Computed values

tetragonal Nb6NiCu intermetallic [I4/mmm] was studied in DFT (r2SCAN), where its d_NN(Nb–Cu) equals 2.74 angstrom, its d_NN(Nb–Ni) equals 2.74 angstrom and its first-neighbor distance r(Nb–Nb) equals 2.80 angstrom.
monoclinic Y6NiSe3S2 [C2/m] was studied in DFT (r2SCAN), where its d_NN(Y–Ni) equals 2.67 angstrom, its d_NN(Y–S) equals 2.81 angstrom and its d_NN(Y–Se) equals 2.89 angstrom.
C13H9CdNO4 [C2/c] was studied in r2SCAN+rVV10, where its d_NN(H–C) equals 1.08 angstrom, its d_NN(C–O) equals 1.26 angstrom, its d_NN(N–C) equals 1.34 angstrom, its first-neighbor distance r(C–C) equals 1.38 angstrom and its d_NN(N–Cd) equals 2.29 angstrom.
Within r2SCAN+rVV10, cubic cesium cadmium tin iodide (Cs2CdSnI6) [Fm-3m] is found to have a d_NN(Cd–I) of 2.96 angstrom, a d_NN(Sn–I) of 3.08 angstrom and a d_NN(Cs–I) of 4.27 angstrom.
Within DFT (r2SCAN), Na2UB2O7 [C2/c] is found to have a d_NN(B–O) of 1.35 angstrom, a d_NN(U–O) of 1.84 angstrom and a d_NN(Na–O) of 2.38 angstrom.
orthorhombic AgSb2Te3 [Immm] was studied in r2SCAN+rVV10, where its d_NN(Ag–Te) equals 3.01 angstrom and its d_NN(Sb–Te) equals 3.07 angstrom.
tetragonal Hf3Ru2Pt intermetallic [P4/mmm] was studied in DFT (r2SCAN), where its d_NN(Hf–Ru) equals 2.80 angstrom and its d_NN(Hf–Pt) equals 2.87 angstrom.
tetragonal LaCo2B2C [I4/mmm] was studied in DFT (r2SCAN), where its d_NN(B–C) equals 1.50 angstrom, its d_NN(Co–B) equals 2.14 angstrom and its d_NN(La–C) equals 2.62 angstrom.
Within DFT (r2SCAN), CeCu2Sn2 [P4/nmm] is found to have a d_NN(Cu–Sn) of 2.53 angstrom and a d_NN(Ce–Cu) of 3.36 angstrom.
Within r2SCAN+rVV10, AgBiAuSe3 [P21/m] is found to have a d_NN(Au–Se) of 2.50 angstrom, a d_NN(Ag–Se) of 2.62 angstrom and a d_NN(Bi–Se) of 2.76 angstrom.
Within r2SCAN+rVV10, monoclinic potassium lithium uranium selenide (K2Li2USe4) [C2/m] is found to have a d_NN(Li–Se) of 2.53 angstrom, a d_NN(U–Se) of 2.83 angstrom and a d_NN(K–Se) of 3.37 angstrom.
Sr3PtSn2 [Pnma] was studied in DFT (r2SCAN), where its d_NN(Pt–Sn) equals 2.73 angstrom and its d_NN(Sr–Pt) equals 3.21 angstrom.
orthorhombic Nb3Mo2Fe intermetallic [Cmmm] was studied in DFT (r2SCAN), where its d_NN(Nb–Fe) equals 2.74 angstrom and its d_NN(Nb–Mo) equals 2.75 angstrom.
hexagonal LiCeSn intermetallic [P6_3mc] was studied in DFT (r2SCAN), where its d_NN(Li–Sn) equals 2.77 angstrom and its d_NN(Li–Ce) equals 3.21 angstrom.
HfMn2Pt8 [C2/m] was studied in DFT (r2SCAN), where its d_NN(Mn–Pt) equals 2.70 angstrom and its d_NN(Hf–Pt) equals 2.78 angstrom.
Within DFT (r2SCAN), rhombohedral Sc4RuIr2Sn intermetallic [R-3m] is found to have a d_NN(Sc–Ru) of 2.69 angstrom, a d_NN(Sc–Ir) of 2.74 angstrom and a d_NN(Sc–Sn) of 2.91 angstrom.
rhombohedral mercury zinc sulfide (HgZnS2) [R3m] was studied in DFT (r2SCAN), where its d_NN(Zn–S) equals 2.31 angstrom and its d_NN(Hg–S) equals 2.52 angstrom.
Within DFT (r2SCAN), monoclinic Y4AuSeS2 [P2/m] is found to have a d_NN(Y–S) of 2.79 angstrom, a d_NN(Y–Au) of 2.87 angstrom and a d_NN(Y–Se) of 2.90 angstrom.
orthorhombic La4SnSbO [Cmcm] was studied in r2SCAN+rVV10, where its d_NN(La–O) equals 2.38 angstrom, its d_NN(La–Sn) equals 3.29 angstrom and its d_NN(La–Sb) equals 3.39 angstrom.
trigonal WMo2Te2S4 [P3m1] was studied in r2SCAN+rVV10, where its d_NN(Mo–S) equals 2.43 angstrom, its d_NN(W–S) equals 2.43 angstrom and its d_NN(Mo–Te) equals 2.68 angstrom.
Zr2NiAu3Al2 [P3m1] was studied in DFT (r2SCAN), where its d_NN(Ni–Al) equals 2.54 angstrom, its d_NN(Au–Al) equals 2.64 angstrom, its d_NN(Zr–Ni) equals 2.70 angstrom and its d_NN(Zr–Au) equals 2.73 angstrom.
Within DFT (r2SCAN), rhombohedral lanthanum iridium germanide (La3Ir7Ge2) [R-3m] is found to have a d_NN(Ir–Ge) of 2.49 angstrom, a first-neighbor distance r(Ir–Ir) of 2.70 angstrom, a d_NN(La–Ir) of 3.19 angstrom and a d_NN(La–Ge) of 3.23 angstrom.
orthorhombic NbIrPd intermetallic [Cmcm] was studied in DFT (r2SCAN), where its first-neighbor distance r(Pd–Pd) equals 2.71 angstrom and its d_NN(Nb–Ir) equals 2.72 angstrom.
Within DFT (r2SCAN), La9InGe3S21 [R3] is found to have a d_NN(Ge–S) of 2.18 angstrom, a d_NN(In–S) of 2.63 angstrom and a d_NN(La–S) of 2.83 angstrom.